## 3C-SiC (space group F-43m), Au on Si's site, 3C polytype, charge +2, spin 1/2, about C3v symmetry, nucleus: Si with 4 C at 1.87 to 1.88 Å, 1.88 Å from the atom with the most spin, mean of 3 alike
DD-PBE0 on HSE06 geometries results
remark: the isotropic part lacks core polarization
isotropic ²⁹Si hyperfine parameter A_iso: 18.0 MHz
b(²⁹Si) (A∥ = a + 2b): 0.21 MHz

## β-trisilicon tetranitride, mercury-on-silicon substitution, charge +1, spin 3/2, about C1 symmetry, nucleus: Si with 4 N at 1.71 to 1.75 Å, 4.2 Å from the atom with the most spin, mean of 2 alike
DD-PBE0 on HSE06 geometries results
remark: the ground state is unsure; the isotropic part lacks core polarization
isotropic ²⁹Si hyperfine parameter A_iso: 8.79 MHz
b(²⁹Si) (A∥ = a + 2b): 0.15 MHz

## diamond cubic elemental silicon (space group Fd-3m), substitutional gold adjacent to interstitial manganese, charge 0, spin 2, about Cs symmetry, nucleus: Si with 4 Si at 2.32 to 2.43 Å and 1 Mn at 2.50 Å, 2.5 Å from the atom with the most spin
DD-PBE0 on HSE06 geometries results
remark: sensitive to the k-mesh; the isotropic part lacks core polarization
isotropic ²⁹Si hyperfine parameter A_iso: 4.35 MHz
b(²⁹Si) (A∥ = a + 2b): 1.44 MHz

## Si2N2O (space group Cmc21), Cr on Si's site, charge -2, spin 2, about C1 symmetry, nucleus: Si with 1 O at 1.65 Å and 3 N at 1.65 to 1.76 Å, 3.03 Å from the atom with the most spin
r2SCAN on HSE06 geometries results
remark: the isotropic part lacks core polarization
isotropic ²⁹Si hyperfine parameter A_iso: -6.24 MHz
b(²⁹Si) (A∥ = a + 2b): -0.45 MHz

## baddeleyite-type hafnium dioxide, silicon-on-hafnium substitution adjacent to interstitial copper, charge 0, spin 1/2, about C1 symmetry, nucleus: Si with 3 O at 1.64 to 1.67 Å, 1 Cu at 2.16 Å and 1 Hf at 2.85 Å, part of the defect, 2.16 Å from the atom with the most spin
r2SCAN on HSE06 geometries results
remark: the isotropic part lacks core polarization
isotropic ²⁹Si hyperfine parameter A_iso: -765 MHz
b(²⁹Si) (A∥ = a + 2b): -33.0 MHz

## α-quartz SiO2 (space group P3221), Hf on Si's site next to Hf on Si's site, charge +1, spin 1/2, about C1 symmetry, nucleus: Si with 4 O at 1.59 to 1.63 Å, 3.53 Å from the atom with the most spin
hybrid DFT (HSE06) results
remark: the isotropic part lacks core polarization
isotropic ²⁹Si hyperfine parameter A_iso: 3.05 MHz
b(²⁹Si) (A∥ = a + 2b): -0.42 MHz

## h-BN (space group P63/mmc), Si on B's site next to Si on B's site, at the measured lattice, charge +1, spin 1/2, about C1 symmetry, nucleus: Si with 3 N at 1.69 to 1.71 Å, part of the defect and with the most spin
PBEsol on HSE06 geometries results
remark: the isotropic part lacks core polarization
isotropic ²⁹Si hyperfine parameter A_iso: -822 MHz
b(²⁹Si) (A∥ = a + 2b): -57.0 MHz

## zinc-blende SiGe, interstitial cobalt, an ordered alloy, charge +1, spin 1, about Td symmetry, nucleus: Si with 4 Ge at 2.40 to 2.44 Å and 1 Co at 2.45 Å, 2.45 Å from the atom with the most spin, mean of 4 alike
hybrid DFT (HSE06) results
remark: the isotropic part lacks core polarization
isotropic ²⁹Si hyperfine parameter A_iso: -5.58 MHz
b(²⁹Si) (A∥ = a + 2b): 0.70 MHz

## ZrSiO4 (space group I41/amd), P on Si's site next to a vacancy of O, charge 0, spin 1/2, about Cs symmetry, nucleus: Si with 4 O at 1.63 Å, 3.62 Å from the atom with the most spin
r2SCAN on HSE06 geometries results
remark: the isotropic part lacks core polarization
isotropic ²⁹Si hyperfine parameter A_iso: -30.6 MHz
b(²⁹Si) (A∥ = a + 2b): -0.87 MHz

## HfSiO4 (space group I41/amd), P on Si's site next to a vacancy of O, charge 0, spin 1/2, about Cs symmetry, nucleus: Si with 4 O at 1.62 to 1.63 Å, 3.59 Å from the atom with the most spin
PBEsol on HSE06 geometries results
remark: this charge is never the stable one; the isotropic part lacks core polarization
isotropic ²⁹Si hyperfine parameter A_iso: -43.4 MHz
b(²⁹Si) (A∥ = a + 2b): -0.96 MHz